Calculated properties

crystal; symmetry; theory; remark; formation energy from the elements [eV per atom]
YGaN2; I41/amd; PET-OMat-S+D3(BJ) (machine-learned potential); -; -1.0
LuNbO4; P21; DFT-PBEsol; -; -3.2
MoNi3Ge2Si2; Pm; MACE-MPA-0 (machine-learned potential); -; -0.3
Ti2Ga3; P4/m; DFT-PBEsol; -; -0.5
B2NP; P3m1; MACE-MPA-0 (machine-learned potential); doubtful: it includes the strain energy of another functional's geometry; 0.0
TiNbO4; R-3m; DFT-PBEsol; -; -2.7
AlGaPN; Pm; MACE-MPA-0 (machine-learned potential); -; -0.6
SrAu5; P6/mmm; DFT-r2SCAN; -; -0.5